Simulation summary

Calculations on NH2NH adsorbed on Rh(211) precovered with 1.7 (EtCp) per nm² (1.78 nm² cell) with rev-vdW-DF2 yield a minimum adsorbate–surface N–Rh distance of 2.05 Å, an intramolecular N–H bond length of the adsorbed species of 1.03 Å and a d(N–N) in the adsorbate of 1.43 Å.